DFT results

According to SevenNet-0 (machine-learned potential), Ta$_{4}$ZnC$_{2}$S (P$\bar{6}$m2, no. 187) has an E$_{form}$ of -0.6 eV per atom.
According to MS0, ordered HgSi$_{0.25}$Ge$_{0.75}$ (R3m, no. 160) has an E$_{form}$ of 0.2 eV per atom.